EI fragmentation Ta(NH2)5 + e⁻ → [NH2]⁺ + Ta(NH2)4 + 2e⁻ (gas phase) / r²SCAN-D4//ωB97X-D3(BJ) (remark: not checked against measurements) / thermochemical onset at 0 K 14.64 eV
dissociative electron attachment to gas-phase OsH4 yielding OsH3⁻ + H / r²SCAN-D4//ωB97X-D3(BJ) (remark: not checked against measurements; a ground state's spin is unsure) / thermochemical onset at 0 K 1.97 eV
gas-phase dissociative ionization e⁻ + MoCl5(NHMe) → MoCl5⁺ + NHMe + 2 e⁻ / B2GP-PLYP-D3(BJ)//ωB97X-D3(BJ) (remark: not checked against measurements) / thermochemical onset at 0 K 10.78 eV
electron-impact ion-pair formation from gas-phase RhOBr2 giving RhBr2⁺ and O⁻ / CCSD(T)//ωB97X-D3(BJ) (remark: not checked against measurements; some of this molecule's thresholds have a large triples correction; a ground state's spin is unsure) / thermochemical onset at 0 K 11.90 eV
Hf(NH2)3 + Cl⁺ + 2e⁻ channel in the electron ionization of gas-phase HfCl(NH2)3 / PBE0-D3(BJ)//ωB97X-D3(BJ) (remark: not checked against measurements) / thermochemical onset at 0 K 18.40 eV
gas-phase ion-pair formation e⁻ + Se(vinyl) → Se⁻ + C2H3⁺ + e⁻ / PBE0-D3(BJ)//ωB97X-D3(BJ) (remark: not checked against measurements) / thermochemical onset at 0 K 9.98 eV
electron-impact ion-pair formation from gas-phase ClNO giving NCl⁺ and O⁻ / PBE0-D3(BJ)//ωB97X-D3(BJ) (remark: not checked against measurements) / thermochemical onset at 0 K 14.82 eV
OH⁻ formation from Sn(OH)2 by gas-phase DEA with loss of neutral Sn(OH) / CCSD(T)//ωB97X-D3(BJ) (remark: not checked against measurements) / thermochemical onset at 0 K 2.37 eV